## cleavage of chlorine from surface-bound SiBrCl₂, with SiBrCl and Cl both staying adsorbed, on NbSi₂(101̄2) terminated by silicon
r²SCAN+rVV10//rev-vdW-DF2 results
remark: the same calculation in rev-vdW-DF2 missed its lab check
activation barrier from the adsorbed reactant: 0.24 eV

## the reaction Ru(PhEt)(chd)* → Ru(PhEt)* + chd* on Ru(0001) precovered with 10.1 H per nm², 1.59 nm² cell, PhEt: ethylbenzene, chd: 1,3-cyclohexadiene
rev-vdW-DF2 results
remark: this method missed its lab check on clean surfaces' barriers; the search may have missed a lower arrangement of the layer; only an estimate, as no saddle converged
activation barrier from the adsorbed reactant: 3.70 eV
energy of the transition state relative to the gas-phase reactant: 2.12 eV

## reaction Rh(cod)(Cp)* → Rh(cyclo[CCHCHCHCH])(cod)* + H* on Rh(111) precovered with 1.3 (Cp) per nm², 1.57 nm² cell, cod: 1,5-cyclooctadiene
RPBE//rev-vdW-DF2 results
remark: the reactant is unbound in this method, so this means little
activation barrier from the adsorbed reactant: 0.40 eV

## elementary step CHNC* + * → HCN* + C* on Mo(111)
RPBE//rev-vdW-DF2 results
activation barrier from the adsorbed reactant: 1.06 eV

## elementary step SiHF₃* + * → SiHF₂* + F* on tetragonal WSi₂(112) with Si termination
optB88-vdW//rev-vdW-DF2 results
remark: the same calculation in rev-vdW-DF2 missed its lab check
activation barrier from the adsorbed reactant: 0.83 eV
energy of the transition state relative to the gas-phase reactant: 0.54 eV

## bond-breaking step HCOO* → CO₂* + H* on fluorine-precovered iridium (111), 13.6 F nm⁻², 1.03 nm² surface supercell
RPBE//rev-vdW-DF2 results
remark: the barrier may be too high, as the path starts above the reactants' lowest state; the saddle is mainly another motion than the bond's breaking
activation barrier from the adsorbed reactant: 1.62 eV
reverse activation barrier from the separately adsorbed products: 1.60 eV

## the reaction Ti(CH3NCH2)* → Ti* + CH3NCH2* on N/Ti-terminated TiN(100)
rev-vdW-DF2 results
remark: this method missed its lab check
activation barrier from the adsorbed reactant: 2.00 eV

## decomposition Si₂Cl₆* → SiCl₂SiCl₃* + Cl* over Si-terminated IrSi(011), indexed with b < a < c
RPBE//rev-vdW-DF2 results
remark: the reactant is unbound in this method, so this means little
activation barrier from the adsorbed reactant: 1.11 eV